DFT results

Calculations on the band of the umbrella of CH3 bonded to Si (2 modes per cell) at the reacting site before the step O-H* + SiMe3(NMe2) → O-SiMe3* + HNMe2 on SiO₂(101) (α-cristobalite) terminated by 2.4 OH and 2.4 trimethylsilyloxy groups per nm² (cell area 1.6 nm²) with r2SCAN+rVV10 (remark: such values missed their lab check in r2SCAN+rVV10; one of several forms of this termination) yield a harmonic freq. (intensity-weighted avg.) of 1266 cm-1 and a ν̃_harm with H replaced by ²H of 1006 cm-1.